DFT results

Ge3Ni2Zr [I4/mmm, tetragonal], Si at the Ge position (7-fold site), on 1 of 12 sublattice sites by LDA => near-Fermi-level density of states (DOS, window half-width ≈ 0.4 eV) 0.414 states/eV per atom
C3Si7 [Cm, monoclinic], Bi at the Si position (site 4 of 7), on 1 of 21 sublattice sites by HSE06 => near-Fermi-level density of states (DOS, window half-width ≈ 0.4 eV) 0.107 states/eV per atom